Q: What does PET-OMat-S (machine-learned potential) give for tetragonal AgCo₂Ru₂ [I4mm] (in the Ru₂Co₂Cu lattice)?
A: The shear modulus (Hill average) is 125.8 GPa, the Young's modulus (Hill average) is 332.2 GPa, the elastic constant C11 is 490.1 GPa, the elastic constant C12 is 164.3 GPa, the elastic constant C13 is 263.9 GPa and the elastic constant C33 is 405.3 GPa.

Task: estimate the PBEsol result for cubic PbPtTi [F-43m].
Answer: shear modulus (Hill average) 46.39 GPa, Young's modulus (Hill average) 125.0 GPa, elastic constant C11 189.2 GPa, elastic constant C12 110.2 GPa, elastic constant C44 51.65 GPa and Poisson's ratio (Hill average) 0.347

Q: What does r²SCAN+D3(BJ) give for triclinic C₁₄H₄Cl₆N₄ [P-1]?
A: The shear modulus (Hill average) is 6.78 GPa, the Young's modulus (Hill average) is 17.36 GPa and the Poisson's ratio (Hill average) is 0.281.

Q: What does SevenNet-l3i5 (machine-learned potential) give for tetragonal CoAg₈ [I4/mmm] (remark: not the ground state)?
A: The shear modulus (Hill average) is 29.55 GPa, the Young's modulus (Hill average) is 81.35 GPa, the elastic constant C11 is 158.8 GPa, the elastic constant C12 is 72.02 GPa, the elastic constant C13 is 98.84 GPa and the elastic constant C33 is 130.0 GPa.